| compound | case | theory | remark | Q_Bader of Sn (ground state) [e] | q_Bader(Sn) with the core hole (hole charge included) [e] | change in adsorbate Bader electron population from the ground state to the core-hole state (overestimates electron transfer) |
|---|---|---|---|---|---|---|
| α-cristobalite SiO2(101) with 4.9 Si-CH3 per nm² | Sn atom (in C4H12N2Sn, which has no bond to the surface; bonded to 2 N) of reacted Sn(NMe2)4 (split into C7H21N3Sn (with CH3 from the slab, with no bond to the surface) and C2H6N (on Si)), coverage 0.61 per nm² | r2SCAN on r2SCAN+rVV10 geometries | other products may be lower | 1.14 | 1.50 | 0.12 |